We ran PET-MAD-S 1.6 (machine-learned potential) on Ir3 Pt1 in R-3m and found that its formation enthalpy is 0.02 eV/atom.
We ran r2SCAN-L on Au4 Ca1 Pd2 in I4/mmm (remark: doubtful: it includes the strain energy of another functional's geometry) and found that its formation enthalpy is -0.43 eV/atom.
We ran r2SCAN+D3(BJ)-ATM+SOC on Cs2TlSb in Imm2 (remark: doubtful: it includes the strain energy of another functional's geometry) and found that its formation enthalpy is -0.50 eV/atom.
When Co3 Ni5 in Cmmm is calculated with optB88-vdW (remark: doubtful: it includes the strain energy of another functional's geometry), the formation enthalpy is 0.01 eV/atom.
We ran HSE06 on Mo3 Si3 Ti2 in Ibam (remark: doubtful: it includes the strain energy of another functional's geometry) and found that its formation enthalpy is -0.64 eV/atom.
When In2 Ti1 Zn1 in P4/mmm is calculated with OFR2 (remark: doubtful: it includes the strain energy of another functional's geometry), the formation enthalpy is -0.15 eV/atom.
We ran rMS-RPBEl on ordered Hf0.25Zr0.5Ti0.25O2 in C222 and found that its formation enthalpy is -3.23 eV/atom.
When Au4 In1 Sr1 in F-43m is calculated with WC, the formation enthalpy is -0.43 eV/atom.
When Pb2HgSnSe4 in P2/m is calculated with r2SCAN-L (remark: doubtful: it includes the strain energy of another functional's geometry), the formation enthalpy is -0.44 eV/atom.
We ran LDA on NiGaSn2O6 in R3 (remark: doubtful: it includes the strain energy of another functional's geometry) and found that its formation enthalpy is -1.63 eV/atom.
When ordered Hg0.4Zn0.6S in Imm2 is calculated with LDA (remark: doubtful: it includes the strain energy of another functional's geometry), the formation enthalpy is -0.64 eV/atom.
When ordered CdSe0.6Te0.4 in Imm2 is calculated with TPSS (remark: doubtful: it includes the strain energy of another functional's geometry), the formation enthalpy is -0.51 eV/atom.
When Pt3 Sc2 Ti3 Y1 in Amm2 is calculated with PBEsol, the formation enthalpy is -0.83 eV/atom.
We ran PBEsol on Al1 Ge1 Li1 O6 Si1 in P2 and found that its formation enthalpy is -2.51 eV/atom.
When Au1 Co4 Cu3 Ni2 Pt6 in P1 is calculated with r2SCAN (remark: doubtful: it includes the strain energy of another functional's geometry), the formation enthalpy is -0.06 eV/atom.
We ran PBEsol on Ru3 Sc1 Ti2 in P4/mmm and found that its formation enthalpy is -0.70 eV/atom.
We ran PET-OMat-S+D3(BJ) (machine-learned potential) on Pt3SeS5 in Cm (remark: doubtful: it relaxed to a cell whose proportions differ from the given one's by over 8%) and found that its formation enthalpy is -0.47 eV/atom.
When PtNi5 in P4/mmm is calculated with r2SCAN, the formation enthalpy is 0.00 eV/atom.
We ran HSE06+D3(BJ) on Ta3 Te2 in I4/mmm (remark: doubtful: it includes the strain energy of another functional's geometry) and found that its formation enthalpy is -0.32 eV/atom.
We ran PBEsol on C1 Hf2 Sb1 in P63/mmc and found that its formation enthalpy is -0.82 eV/atom.
We ran r2SCAN on Co1 Ga4 Rh3 in P4/mmm and found that its formation enthalpy is -0.60 eV/atom.
When In3GaPSb3 in Cm is calculated with r2SCAN+SOC (remark: doubtful: it includes the strain energy of another functional's geometry), the formation enthalpy is -0.25 eV/atom.
When TiPd4 in I4/m is calculated with r2SCAN+SOC, the formation enthalpy is -0.49 eV/atom.
We ran OFR2 on Ga1 Ir1 O4 in I41md and found that its formation enthalpy is -1.28 eV/atom.
When Ba3 Ga2 Ge2 in Immm is calculated with PET-OMat-S (machine-learned potential), the formation enthalpy is -0.55 eV/atom.
We ran MACE-MPA-0 (machine-learned potential) on ordered BaSrHf0.5Ti0.5S4 in Amm2 and found that its formation enthalpy is -1.82 eV/atom.
When Dy1 Rh2 Si2 in I4/mmm is calculated with PBEsol, the formation enthalpy is -1.16 eV/atom.
When Al1 Ge1 Sc1 in C2/m is calculated with PET-OMAD-S (machine-learned potential), the formation enthalpy is -0.57 eV/atom.
We ran r2SCAN+rVV10 on ordered Cd0.2Hg0.4Zn0.4Se in R3m and found that its formation enthalpy is -0.53 eV/atom.
When MoIr5RhGa in Pmmm is calculated with r2SCAN, the formation enthalpy is -0.30 eV/atom.
When ordered SrSi0.75Ge0.25F in Pm is calculated with r2SCAN, the formation enthalpy is -2.32 eV/atom.
We ran PBEsol on Ir3 V1 Y2 in R-3m and found that its formation enthalpy is -0.80 eV/atom.